Computed values

In vacancy close to the interface between HfO2 and the In-terminated InAs(001) surface, InAs side of interface 2 between the lower cation-terminated InAs(001) surface and HfO2, depth 0.2 Å, site bonded to 2 As and 3 O by TASK (remark: one site in one model; one charge is only metastable; includes a wider rearrangement of the stack; the defect moves or rebonds away from this site; the same calculation in HSE06 missed its lab check) => ε(-1/-2) − E_VBM, InAs 0.68 eV